We ran r2SCAN on an ordered alloy with Li substituting for 1 of 16 Ru atoms in Ru (P6_3/mmc, #194) (charge-neutral Ru15Li cell with P-6m2 symmetry, under [0001] uniaxial tensile stress, remaining stresses zero) (remark: run without spin, though a magnetic state lies lower at the highest stress) and found that its true tensile stress at 1% strain is 4.75 GPa, its true tensile stress at 2.5% strain is 11.3 GPa, its true tensile stress at 5% strain is 20.5 GPa, its true tensile stress at 7.5% strain is 26.7 GPa, its true tensile stress at 10% strain is 29.3 GPa and its true tensile stress at 12.5% strain is 30.7 GPa.
When an O atom (bonded to 3 In and 1 Ga; 3.17 Å from the defect) at an O vacancy holding two H (charge 0; as two H on metals; the missing O was bonded to 2 In and 2 Ga; nearest metals In at 1.9 Å, Ga at 2.1 Å, In at 2.1 Å, Ga at 2.9 Å and Ga at 3.4 Å) in amorphous In-Ga mixed oxide with a molar In-to-Ga ratio of 2:1 is calculated with LAK on r2SCAN geometries (remark: such values missed their lab check; a learned potential made the glass; includes a lasting rearrangement of the glass), the ¹⁷O NMR quadrupolar coupling parameter C_Q is 2.98 MHz.
When the reaction O-WF5* + AcOH → O-WF4(OAc)* + HF (co-reactant's ligand exchange; following O-H* + WF6 → O-WF5* + HF; the grafted W is bonded to one O of the surface) on α-cristobalite SiO2(101) with 4.9 single silanols per nm² (1.63 nm² cell) is calculated with r2SCAN+rVV10, the calculated band gap of the thin slab before the reaction step (surface states included) is 3.35 eV, the calculated E_gap (thin slab, incl. surface states, TS) is 3.15 eV and the calculated HOMO–LUMO gap of the thin slab after reaction (including surface states, any gaseous by-product removed) is 3.17 eV.
We ran ωB97M-V/C-PCM//B3LYP-D4 on the aqueous cleavage of the Si-O bond of Si(OH)2-O in the ring Si(OH)2O(SiH2O) (a cluster model of strained SiO2) by HF2⁻ with NH4⁺ (with 3 extra water molecules treated explicitly, 1 mol L⁻¹ preassembled etchant, via an associative pathway) (remark: this method missed its lab check; the change with temperature is unreliable) and found that its common logarithm of the transition-state theory (TST) rate per bond per second with 1 molar pre-associated etchant at 80 °C is 7.4.